Simulation summary

Calculations on chalcopyrite CuBSe2 [I-42d] with r2SCAN yield a 298 K rms displacement ⟨u_c²⟩^(1/2) of copper atoms of 0.106 Å, a Cu RMS displacement ⊥ c at 298 K of 0.102 Å, a 298 K rms displacement ⟨u_c²⟩^(1/2) of boron atoms of 0.081 Å, a B RMS displacement ⊥ c at 298 K of 0.082 Å, a 298 K rms displacement ⟨u_c²⟩^(1/2) of selenium atoms of 0.077 Å and a Se RMS displacement ⊥ c at 298 K of 0.073 Å.
With r²SCAN+U+rVV10, we obtain for tetragonal Sr3Fe2O5Br2 [I4/mmm, No. 139] a 298 K rms displacement ⟨u_c²⟩^(1/2) of bromine atoms of 0.110 Å and a Br RMS displacement ⊥ c at 298 K of 0.096 Å.
With r²SCAN+rVV10, we obtain for hexagonal NaSrAs [P-62m, No. 189] a 298 K rms displacement ⟨u_c²⟩^(1/2) of sodium atoms of 0.118 Å, a Na RMS displacement ⊥ c at 298 K of 0.123 Å, a 298 K rms displacement ⟨u_c²⟩^(1/2) of strontium atoms of 0.105 Å, a Sr RMS displacement ⊥ c at 298 K of 0.104 Å, a 298 K rms displacement ⟨u_c²⟩^(1/2) of arsenic atoms of 0.093 Å and an As RMS displacement ⊥ c at 298 K of 0.100 Å.
Calculations on orthorhombic SrNi2Fe(PO4)3 [Imma, No. 74] with r²SCAN+U yield a r.m.s. amplitude of vibration of strontium parallel to the a axis at 298 K of 0.091 Å, a b-axis RMS displacement of Sr at 298 K of 0.101 Å, a 298 K rms displacement ⟨u_c²⟩^(1/2) of strontium atoms of 0.072 Å, a r.m.s. amplitude of vibration of nickel parallel to the a axis at 298 K of 0.069 Å, a b-axis RMS displacement of Ni at 298 K of 0.064 Å and a 298 K rms displacement ⟨u_c²⟩^(1/2) of nickel atoms of 0.076 Å.
Calculations on monoclinic Li2ZnGeO4 [Pc, No. 7] with r2SCAN yield a r.m.s. amplitude of vibration of germanium parallel to the a axis at 298 K of 0.073 Å, a b-axis RMS displacement of Ge at 298 K of 0.068 Å, a 298 K rms displacement ⟨u_c²⟩^(1/2) of germanium atoms of 0.073 Å, a r.m.s. amplitude of vibration of oxygen parallel to the a axis at 298 K of 0.086 Å, a b-axis RMS displacement of O at 298 K of 0.083 Å and a 298 K rms displacement ⟨u_c²⟩^(1/2) of oxygen atoms of 0.086 Å.
Calculations on triclinic C2H8ONI [P-1, No. 2] with r²SCAN+rVV10 yield a r.m.s. amplitude of vibration of iodine parallel to the a axis at 298 K of 0.180 Å, a b-axis RMS displacement of I at 298 K of 0.176 Å and a 298 K rms displacement ⟨u_c²⟩^(1/2) of iodine atoms of 0.184 Å.
With r²SCAN+rVV10, we obtain for orthorhombic BaIn2Se2S2 [Cccm, No. 66] a r.m.s. amplitude of vibration of selenium parallel to the a axis at 298 K of 0.115 Å, a b-axis RMS displacement of Se at 298 K of 0.134 Å, a 298 K rms displacement ⟨u_c²⟩^(1/2) of selenium atoms of 0.109 Å, a r.m.s. amplitude of vibration of sulfur parallel to the a axis at 298 K of 0.113 Å, a b-axis RMS displacement of S at 298 K of 0.118 Å and a 298 K rms displacement ⟨u_c²⟩^(1/2) of sulfur atoms of 0.123 Å.
With r2SCAN, we obtain for orthorhombic K2C2O4 [Pbam, No. 55] a r.m.s. amplitude of vibration of potassium parallel to the a axis at 298 K of 0.132 Å, a b-axis RMS displacement of K at 298 K of 0.133 Å, a 298 K rms displacement ⟨u_c²⟩^(1/2) of potassium atoms of 0.150 Å, a r.m.s. amplitude of vibration of carbon parallel to the a axis at 298 K of 0.105 Å, a b-axis RMS displacement of C at 298 K of 0.105 Å and a 298 K rms displacement ⟨u_c²⟩^(1/2) of carbon atoms of 0.127 Å.